Calculations on Sc3RhCu (space group Cmcm) with r2SCAN yield an electrons per atom (filled shells, Sc 3d) of 1.8, a band centre from the Fermi level (filled shells, Sc 3d) of -1.85 eV, an electrons per atom (filled shells, Rh 4d) of 8.4, a band centre from the Fermi level (filled shells, Rh 4d) of -2.90 eV, an electrons per atom (filled shells, Cu 3d) of 9.7 and a band centre from the Fermi level (filled shells, Cu 3d) of -3.41 eV. Calculations on Ba3Al2Ge3 (space group Cmcm) with r2SCAN yield a sunlight absorbed by an opaque piece of 53 %, a daylight through a 10 nm film of 23 %, a width of hyperbolic range of 0.00 eV and a mean interband ε2 from 800 to 2500 nm of 13. With r2SCAN+SOC, we obtain for C16H9NO6 (space group Pc) a valence spin splitting of 0.00 meV and a conduction spin splitting of 0.00 meV. Calculations on LaBi3Te6 (space group P21/m) with r2SCAN+rVV10 shifted to the HSE06 gap yield a refractive index at long wavelengths of 3.95, an electronic permittivity of 15.6, a refractive index at 589 nm of 5.61, a birefringence at long wavelengths of 0.185, a birefringence at 589 nm of 0.560 and an onset of direct absorption at 1 per μm of 1.32 eV. With r2SCAN, we obtain for Ti2Mn3Al (space group P4/mmm) a states at the Fermi level of 0.76 per eV per atom. With r2SCAN, we obtain for Hf2Co2Ag (space group P4/mbm) a volume of 16 Å³ per atom. Calculations on Cs4Th2(P2S6)3 (space group P-1) with r2SCAN+rVV10 yield an electrons per atom (filled shells, S 3p) of 4.6 and a band centre from the valence band top (filled shells, S 3p) of -2.12 eV. With r2SCAN, we obtain for Mo2Fe3B2 (space group Cmmm) a volume of 11 Å³ per atom. With r2SCAN+rVV10, we obtain for C8H10Li4O13 (space group C222_1) a mean Bader charge (Li) of 0.91 e, a mean Bader charge (H) of 0.42 e, a mean Bader charge (C) of 1.13 e and a mean Bader charge (O) of -1.29 e. Calculations on C21H14F2O2 (space group P-1) with HSE06 yield a calculated band gap of 3.1 eV. Calculations on Ta3NbC2As2 (space group P3m1) with r2SCAN yield a volume of 14 Å³ per atom. With r2SCAN, we obtain for Cr4Mn (space group I4/m) a mean Bader basin volume (Cr) of 13.4 Å³ and a mean Bader basin volume (Mn) of 13.7 Å³. Calculations on NH4ZnBP2O8 (space group P-1) with r2SCAN yield a quadrupole coupling size (Zn) of 6.01 MHz, a highest NQR line (Zn) of 1.67 MHz, a field gradient Vzz (B) of 0.153 ×10²¹ V/m², a field gradient's asymmetry (B) of 0.49, a quadrupole coupling size (B) of 0.150 MHz and a highest NQR line (B) of 0.078 MHz. With r2SCAN+U, we obtain for CoRh2TiO6 (space group R3) a bulk over shear modulus of 2.93, a longitudinal sound speed of 7.07 km/s, a transverse sound speed of 3.42 km/s, a mean sound speed of 3.85 km/s, a Debye temperature of 524 K and a minimum lattice thermal conductivity of 1.6 W/(m K). With r2SCAN, we obtain for YMgSi2 (space group I41/amd) an electrons per atom (filled shells, Y 4d) of 2.3, a band centre from the Fermi level (filled shells, Y 4d) of -2.70 eV, an electrons per atom (filled shells, Si 3p) of 3.3 and a band centre from the Fermi level (filled shells, Si 3p) of -3.81 eV. Calculations on VRh2Cu (space group P4/mmm) with r2SCAN yield a colour CIELAB (L*) of 87, a colour CIELAB (a*) of -1, a colour CIELAB (b*) of 1 and a colour CIELAB (C*) of 2. Calculations on NbV4N2 (space group C2/m) with r2SCAN yield a mean Bader charge (Nb) of -0.03 e, a mean Bader charge (V) of 0.87 e and a mean Bader charge (N) of -1.72 e. With r2SCAN+rVV10, we obtain for TlScSe4 (space group P4/nbm) a calculated least direct gap with spin-orbit coupling of 1.34 eV. With r2SCAN+rVV10, we obtain for Tl2PbIn2I6 (space group C2/m) an electrons per atom (filled shells, In 5s) of 2.0, a band centre from the valence band top (filled shells, In 5s) of -2.84 eV, an electrons per atom (filled shells, In 5p) of 1.0, an electrons per atom (filled shells, I 5p) of 5.2 and a band centre from the valence band top (filled shells, I 5p) of -2.21 eV. Calculations on TlNiAsO4 (space group R-3) with r2SCAN+U yield a field gradient Vzz (Tl) of 1.22 ×10²¹ V/m², a field gradient's asymmetry (Tl) of 0.00, a field gradient Vzz (Ni) of -0.10 ×10²¹ V/m², a field gradient's asymmetry (Ni) of 0.06, a quadrupole coupling size (Ni) of 0.393 MHz and a highest NQR line (Ni) of 0.197 MHz. Calculations on MnFe6Si (space group Cmmm) with r2SCAN yield a states at the Fermi level per eV per atom of its element (Mn 3d) of 0.24, a states at the Fermi level per eV per atom of its element (Fe 3d) of 0.54 and a states at the Fermi level per eV per atom of its element (Si 3p) of 0.34. Calculations on Sc2Ti4O9 (space group Cc) with r2SCAN+U yield a bulk modulus of 193 GPa. Calculations on BaPdSn4 (space group Cmcm) with r2SCAN yield an interband ε2 (3 eV) of 10 and an interband ε2 (5 eV) of 5.3. Calculations on C22H18CuN2O18Yb2 (space group P-1) with r2SCAN+rVV10 yield a volume of 10 Å³ per atom.